Computed values

According to r2SCAN on HSE06 geometries, a substitutional As impurity at the N site paired with a substitutional Li impurity at the Ga site ($\mathrm{As_{N}}$–$\mathrm{Li_{Ga}}$) in wurtzite gallium mononitride (charge -1, spin 1/2, about C3v symmetry, nucleus: Ga with 4 N at 1.90 to 1.97 Å and 1 Li at 2.64 Å, 4.64 Å from the atom with the most spin, mean of 3 alike) (remark: the isotropic part lacks core polarization; in a test radical the isotropic part was over 25% off the all-electron value) has an A$_{iso}$(⁶⁹Ga) of -0.40 MHz and an anisotropic part (A∥ − a$_{iso}$)/2 of the ⁶⁹Ga hyperfine interaction of 3.60 MHz.